DFT results

Compound & Symmetry & System & Theory & Remark & Result \\
\hline
Hf$_{2}$S & P6$_{3}$/mmc & +1.2% biaxial strain in the (10-10) plane & DFT-PBEsol & doubtful & average DOS within approximately ±0.2 eV of the Fermi level 0.496 states/eV per atom \\
Ti6Si2C & P4/mmm & - & optPBE-vdW & - & average DOS within approximately ±0.2 eV of the Fermi level 1.141 states/eV per atom \\
B19 TiAu & Pmma & - & DFT-PBEsol & doubtful: the average over energy may be far from the value at the Fermi level itself, and can even change the other way & average DOS within approximately ±0.2 eV of the Fermi level 0.970 states/eV per atom \\
CrTiNa$_{2}$S$_{4}$ & P2/m & on the lattice of Na2TiCrSe4 & optB88-vdW & doubtful & average DOS within approximately ±0.2 eV of the Fermi level 0.451 states/eV per atom \\
AlRu$_{3}$ & Fm-3m & on the lattice of Fe3Al & DFT-PBEsol & - & average DOS within approximately ±0.2 eV of the Fermi level 0.929 states/eV per atom; mean Fermi speed 2.335 10⁵ m/s \\
TaHfSi$_{2}$ & P4/mmm & - & OFR2 & - & average DOS within approximately ±0.2 eV of the Fermi level 0.596 states/eV per atom; mean Fermi speed 5.354 10⁵ m/s \\
PdLa$_{3}$Ba & Pm-3m & - & DFT-r2SCAN & - & average DOS within approximately ±0.2 eV of the Fermi level 2.253 states/eV per atom; directionally averaged bare plasma frequency 2.908 eV; orientation-averaged ρλ product 12.70 10⁻¹⁶ Ω m² \\
AlIn$_{2}$P$_{2}$As & P-3m1 & - & DFT (LDA) & - & average DOS within approximately ±0.2 eV of the Fermi level 0.461 states/eV per atom \\